Simulation summary

[HSE06 on r2SCAN geometries] amorphous InGaZnO4 of low density (5.53 g/cm³), O atom (neighbours Ga at 1.82 Å (which has 4 O), Zn at 1.94 Å (4 O), In at 2.07 Å (4 O); 3.28 Å from the defect) at an O vacancy (charge +1; the missing O was bonded to 2 In and 1 Ga; nearest metals Ga at 1.9 Å, In at 1.9 Å, In at 2.5 Å, Zn at 3.2 Å and In at 3.5 Å) (remark: not checked against measurements; a learned potential made the glass; this form is never the stable one in HSE06): isotropic ¹⁷O hyperfine coupling = -31.6 MHz, principal ¹⁷O hyperfine value (smallest in size) = -22.7 MHz, principal ¹⁷O hyperfine value (middle in size) = -22.8 MHz, principal ¹⁷O hyperfine value (largest in size) = -49.3 MHz
[LAK on r2SCAN geometries] a-In–Ga–Zn–O with cation ratio In:Ga:Zn = 1:3:2, O atom (neighbours Ga at 1.83 Å (which has 4 O), Zn at 1.98 Å (4 O), Zn at 2.15 Å (4 O); 2.41 Å from the defect) at interstitial H (charge 0; as H on metal; nearest metals Zn at 1.7 Å, Zn at 1.9 Å, Zn at 2.7 Å, In at 2.8 Å and Zn at 2.8 Å) (remark: a learned potential made the glass; this form is never the stable one in HSE06): isotropic ¹⁷O hyperfine coupling = -46.1 MHz, principal ¹⁷O hyperfine value (smallest in size) = -28.4 MHz, principal ¹⁷O hyperfine value (middle in size) = -28.8 MHz, principal ¹⁷O hyperfine value (largest in size) = -81.1 MHz